- the aqueous cleavage of the Al-N bond of Al(OH)2(H2O)-NH2 (a cluster model of AlN) by water, 3 further explicit waters, in pure water, hydrolysis: ωB97M-V/SMD//B3LYP-D4 (remark: this method missed its lab check; the metal has fewer neighbors than in many solids, so may react far more easily than its film; the metal may hold too few waters; ωB97M-V's barriers on metals are below measured ones) ΔG‡ at 25 °C (maximum rise in G from the reactants or any prior minimum) 34.3 kJ mol⁻¹, log10 of the pseudo-first-order Eyring rate constant per bond in s⁻¹ at 25 °C in pure water 6.8
- H2O2-induced Nb–N bond breaking without O–O dissociation at an oxidized niobium nitride surface in water (cluster model: NbO(OH)2-NHNbO(OH)2), alternative path (not the lowest found) with the incoming ligand adding to the metal first, 3 extra explicit waters, 1 M etchant: ωB97M-V/SMD//B3LYP-D4 (remark: this method missed its lab check; the metal has fewer neighbors than in many solids, so may react far more easily than its film; the metal may hold too few waters; ωB97M-V's barriers on metals are below measured ones; forms with a further bridge, which can be much lower, were left out) ΔG‡ at 25 °C (maximum rise in G from the reactants or any prior minimum) 43.5 kJ mol⁻¹
- wet-etch reaction in which aqueous HF2⁻ breaks the Ge-Ge bond of germanium modeled as a GeH2(GeH3)-GeH3 cluster, reactants plus 4 explicit H2O, etchant conc. 1 M, direct non-adduct route: ωB97M-V/C-PCM//B3LYP-D4 (remark: this method missed its lab check; rough, as its top isn't a saddle; ωB97M-V's barriers for Ge and SiGe are far above those from measured etch rates) ΔG‡ at 25 °C (maximum rise in G from the reactants or any prior minimum) 144.0 kJ mol⁻¹, log10 of the reaction rate per bond in 1/s from the Eyring equation at 25 °C with 1 M etchant -12.4
- the aqueous oxidation of the Ge-Si bond of GeH3-SiH3 (a cluster model of SiGe) by H2O2 with HF, 3 further explicit waters, etchant at 1 mol/L, its parts already together, multistep oxidation: ωB97M-V/C-PCM//B3LYP-D4 (remark: this method missed its lab check; ωB97M-V's barriers for Ge and SiGe are far above those from measured etch rates) ΔG‡ at 25 °C (maximum rise in G from the reactants or any prior minimum) 138.4 kJ mol⁻¹, decadic logarithm of the Eyring–Polanyi rate per bond in s⁻¹ at 25 °C with the pre-formed etchant complex at 1 mol dm⁻³ -11.5
- B(OH)2-OSi(OH)3 + H3O⁺ acid hydrolysis reaction in water (B-O cleavage, borosilicate glass cluster model), 4 added explicit waters, c(etchant) = 1 mol/L, associative path instead of the lowest path located: r2SCAN-D4/SMD//B3LYP-D4 (remark: this method missed its lab check; probably too high, as the hydronium must stay beside the bond) ΔG‡ at 25 °C (maximum rise in G from the reactants or any prior minimum) 59.5 kJ mol⁻¹
- the aqueous cleavage of the Si-H bond of SiH-H on an edge of a ten-atom cage cut from silicon and capped with H, as on a (100) face (a cluster model of silicon) by acid hydrolysis with H3O⁺, 3 further explicit waters, etchant at 1 mol/L, direct path with no adduct: r2SCAN-D4/SMD//B3LYP-D4 (remark: this method missed its lab check; probably too high, as the hydronium must stay beside the bond) ΔG‡ at 25 °C (maximum rise in G from the reactants or any prior minimum) 126.1 kJ mol⁻¹, log10 of the reaction rate per bond in 1/s from the Eyring equation at 25 °C with 1 M etchant -9.3
- hydrolytic cleavage of the indium–oxygen bond of the In2O3 model compound In(OH)2(H2O)-OIn(OH)2(H2O) facilitated by aqueous NH3, hydrolytic pathway, 1 M etchant, 3 added explicit waters: r2SCAN-D4/SMD//B3LYP-D4 (remark: this method missed its lab check; rough, as its top isn't a saddle; the metal has fewer neighbors than in many solids, so may react far more easily than its film; the metal may hold too few waters; ωB97M-V's barriers on metals are below measured ones; forms with a further bridge, which can be much lower, were left out) ΔG‡ at 25 °C (maximum rise in G from the reactants or any prior minimum) 34.5 kJ mol⁻¹, log10 of the reaction rate per bond in 1/s from the Eyring equation at 25 °C with 1 M etchant 6.7
- aqueous cleavage of the Si-H bond of SiH2(CH3)-H (a cluster model of hydrogen-rich SiC or SiCO) by F⁻, 3 additional explicit water molecules, 1 M etchant, associative mechanism: DLPNO-CCSD(T)/CBS//B3LYP-D4 plus ωB97M-V/SMD solvation (remark: this method missed its lab check) ΔG‡ at 25 °C (maximum rise in G from the reactants or any prior minimum) 116.3 kJ mol⁻¹, log10 of the reaction rate per bond in 1/s from the Eyring equation at 25 °C with 1 M etchant -7.6